{"formula": "AlNb3As6O24", "sg": "R3, No. 146", "xc": "DFT-r2SCAN", "E_form [eV/atom]": -1.9}
{"formula": "Pa2O4Te", "sg": "R-3m, No. 166", "xc": "DFT-r2SCAN", "E_form [eV/atom]": -3.3}
{"formula": "FeCmO3", "sg": "Pnma, No. 62", "xc": "r2SCAN+U", "E_form [eV/atom]": -2.7}
{"formula": "InNi6Sc13", "sg": "R-3m, No. 166", "xc": "DFT-r2SCAN", "E_form [eV/atom]": -0.4}